DFT results

1. Ti3Ni [Pm-3m]: PET-OMat-S (machine-learned potential) (remark: doubtful: the cell and its end members may not have kept one structure) enthalpy of mixing ΔH$_{mix}$ with respect to pure Fm-3m titanium and Fm-3m nickel -122.2 meV/atom
2. HfW2CrN2 [P4mm], (110) surface, 6.4 Å film: DFT-PBEsol (remark: doubtful) work function 3.63 eV
3. β-tin [I4$_1$/amd], (110)-oriented surface, 8.2 Å film: RPBE (remark: doubtful: it includes the strain energy of another functional's geometry) E$_{surf}$ 0.35 J/m² [experiment: Sn (I41/amd): mean surface energy 0.673 J/m² (at melting point, in vacuum, zero creep)]
4. In2AlPAs2 [Cm], (010) surface, 8.2 Å film: RPBE ionization potential 5.07 eV